Q: What does DFT-HSE06 give for K₄Na₂SbBi (P6̄m2)?
A: The lattice constant a is 5.675 Å, the lattice constant c is 11.12 Å, the density is 2.853 g/cm³, the mean distance to the nearest neighbour is 3.464 Å, the shortest distance from Na to its first shell of neighbours is 3.277 Å and the longest distance from Na to its first shell of neighbours is 3.277 Å.

Task: estimate the r2SCAN+D3(BJ) result for C₆H₁₀Se₆ (C2) (at 6 GPa).
Answer: lattice constant a 14.62 Å, lattice constant b 5.316 Å, lattice constant c 6.584 Å, density 3.685 g/cm³, mean distance to the nearest neighbour 1.337 Å and mean distance from the Se site to its first shell of neighbours 1.785 Å